First-principles data

Y₂Cu₃ZnGe₄ (P4̄m2) was studied in r2SCAN, where its Bader volume averaged over Y sites equals 15.8 Å^3, its Bader volume averaged over Cu sites equals 14.9 Å^3, its Bader volume averaged over Zn sites equals 14.4 Å^3 and its Bader volume averaged over Ge sites equals 20.0 Å^3.